PET-MAD-S 1.6 (machine-learned potential) gives Sn₂NbTiO₆ in I4mm, tetragonal (+3% biaxial strain in the (001) plane, other dimensions held) an energy relative to the unstrained structure of 18.93 meV per atom and an average of the two in-plane principal stresses (tension taken as positive) of 7.100 GPa.
PBEsol gives Ba2ZrTiO6 in P4/mmm (+1% uniaxial strain along [001]) an energy relative to the unstrained structure of 1.164 meV per atom and a stress along the uniaxial loading direction (positive for tension) of 2.678 GPa.
PET-OMat-S (machine-learned potential) gives beta-trisilicon tetranitride (+2.4% uniaxial strain along [11-20]) an energy relative to the unstrained structure of 5.972 meV per atom and a stress along the uniaxial loading direction (positive for tension) of 7.601 GPa.
PET-OMAD-S (machine-learned potential) predicts that cubic strontium titanium oxide (-1% uniaxial strain along [001]) has an energy relative to the unstrained structure of 1.098 meV per atom and a stress along the uniaxial loading direction (positive for tension) of -3.019 GPa.
MACE-MPA-0 (machine-learned potential) predicts that CsH₂SbO₄ in P2₁, monoclinic (-2.25% biaxial strain in the (001) plane) has an energy relative to the unstrained structure of 2.691 meV per atom and an average of the two in-plane principal stresses (tension taken as positive) of -1.067 GPa.
RPBE gives InGaSeTe in Fmmm (+2.25% biaxial strain in the (001) plane) an energy relative to the unstrained structure of 3.646 meV per atom and an average of the two in-plane principal stresses (tension taken as positive) of 0.842 GPa.
PBE predicts that Sc₂GaN₃ in P-3m1, trigonal (-1.5% biaxial strain in the (0001) plane) has an energy relative to the unstrained structure of 7.832 meV per atom and an average of the two in-plane principal stresses (tension taken as positive) of -7.585 GPa.
TPSS predicts that LiAuSn₂ in P-3m1, trigonal (-1.5% uniaxial strain along [0001]) (remark: doubtful) has an energy relative to the unstrained structure of 0.790 meV per atom.
LDA predicts that tetragonal germanium oxide (+2.25% shear strain between [100] and [001]) has an energy relative to the unstrained structure of 2.076 meV per atom and a shear stress of 3.134 GPa.
PET-MAD-S 1.6 (machine-learned potential) gives GaAl₃O₆ in R3, rhombohedral (+2% uniaxial strain along [0001]) an energy relative to the unstrained structure of 4.352 meV per atom and a stress along the uniaxial loading direction (positive for tension) of 7.826 GPa.
PBE predicts that InGaAl₂N₄ in Cm, monoclinic (+4.5% uniaxial strain along [001]) has an energy relative to the unstrained structure of 18.35 meV per atom and a stress along the uniaxial loading direction (positive for tension) of 10.84 GPa.
MACE-MPA-0 (machine-learned potential) gives FeCoB2 in Pmn21 (+1.5% biaxial strain in the (010) plane) an energy relative to the unstrained structure of 4.910 meV per atom and an average of the two in-plane principal stresses (tension taken as positive) of 6.658 GPa.
PET-OMAD-S (machine-learned potential) predicts that Ba₂SnTiO₆ in P4/mmm, tetragonal (+0.8% biaxial strain in the (001) plane) has an energy relative to the unstrained structure of 1.646 meV per atom and an average of the two in-plane principal stresses (tension taken as positive) of 2.434 GPa.
PET-OMat-S (machine-learned potential) predicts that CuCrHfSe4 in P2/m (-1% uniaxial strain along [001]) has an energy relative to the unstrained structure of 0.419 meV per atom and a stress along the uniaxial loading direction (positive for tension) of -0.609 GPa.
PET-MAD-S 1.6 (machine-learned potential) predicts that sodium orthostannate in P-1, triclinic (-4.5% uniaxial strain along [001], other dimensions held) has an energy relative to the unstrained structure of 7.726 meV per atom and a stress along the uniaxial loading direction (positive for tension) of -3.813 GPa.
PBE predicts that MgZnO2 in P3m1 (-1.5% biaxial strain in the (0001) plane) has an energy relative to the unstrained structure of 3.755 meV per atom and an average of the two in-plane principal stresses (tension taken as positive) of -3.187 GPa.
SevenNet-l3i5 (machine-learned potential) predicts that InAl₂N₃ in Cc, monoclinic (-2.25% biaxial strain in the (001) plane, other dimensions held) has an energy relative to the unstrained structure of 16.39 meV per atom and an average of the two in-plane principal stresses (tension taken as positive) of -10.03 GPa.
EAM (force field) predicts that FeCoNiAl in P4mm, tetragonal (+1.5% shear strain between [100] and [001]) has an energy relative to the unstrained structure of 0.769 meV per atom and a shear stress of 1.332 GPa.
rigid-ion Morse (force field) gives SrBaZr₂O₆ in P4/mmm, tetragonal (+1.5% uniaxial strain along [100]) an energy relative to the unstrained structure of 3.453 meV per atom and a stress along the uniaxial loading direction (positive for tension) of 4.921 GPa.
PBE predicts that CdZn₄SSe₄ in R3m, rhombohedral (+1.5% uniaxial strain along [0001], other dimensions held) has an energy relative to the unstrained structure of 1.539 meV per atom and a stress along the uniaxial loading direction (positive for tension) of 1.548 GPa.
MACE-MPA-0 (machine-learned potential) gives NiCuAl₂ in P4/mmm, tetragonal (-4.5% biaxial strain in the (110) plane) an energy relative to the unstrained structure of 51.16 meV per atom and an average of the two in-plane principal stresses (tension taken as positive) of -16.06 GPa.
MACE-MPA-0 (machine-learned potential) predicts that La4CuAlO8 in C2/m (+2.4% biaxial strain in the (010) plane) has an energy relative to the unstrained structure of 10.58 meV per atom and an average of the two in-plane principal stresses (tension taken as positive) of 5.002 GPa.
MACE-MPA-0 (machine-learned potential) gives KTiS₂ in R-3m, rhombohedral (-3% biaxial strain in the (11-20) plane) an energy relative to the unstrained structure of 15.14 meV per atom and an average of the two in-plane principal stresses (tension taken as positive) of -3.982 GPa.
LAK gives Ca₂TiSiO₆ in P4/mmm, tetragonal (+1% uniaxial strain along [110], other dimensions held) an energy relative to the unstrained structure of 1.150 meV per atom and a stress along the uniaxial loading direction (positive for tension) of 3.792 GPa.